DFT results

At the r2SCAN level, W5Nb3 in P-4m2 shows an electrical resistivity at 300 K of 52.3 μΩ·cm.
At the PBEsol level, C2Hf2NbTi in Pm shows an electrical resistivity at 300 K of 27.9 μΩ·cm.
At the PBEsol level, AuMg6Zn in I4/mmm shows an electrical resistivity at 300 K of 7.4 μΩ·cm.
At the PBEsol level, RuY2Zn in P4/mmm shows an electrical resistivity at 300 K of 18.6 μΩ·cm.
According to PBEsol, TaV in P4/mmm ((3,3) superlattice) has an electrical resistivity at 300 K of 27.7 μΩ·cm.
At the PBEsol level, AgInZr in P63/mmc shows an electrical resistivity at 300 K of 33.6 μΩ·cm.
At the r2SCAN level, CuInMgY in F-43m shows an electrical resistivity at 300 K of 18.6 μΩ·cm.
According to r2SCAN, L21 AlCu2Hf has an electrical resistivity at 300 K of 12.9 μΩ·cm.
According to r2SCAN, Ag3CaSr2 in P4/mmm has an electrical resistivity at 300 K of 18.5 μΩ·cm.
At the r2SCAN level, Al3Ru4Sn in Pmmm shows an electrical resistivity at 300 K of 10.7 μΩ·cm.
According to r2SCAN, Ag3AuSc4 in P4/mmm (remark: doubtful) has an electrical resistivity at 300 K of 27.3 μΩ·cm.
According to r2SCAN, NbZn in P21/m (keeping the MoZn lattice) has an electrical resistivity at 300 K of 23.4 μΩ·cm.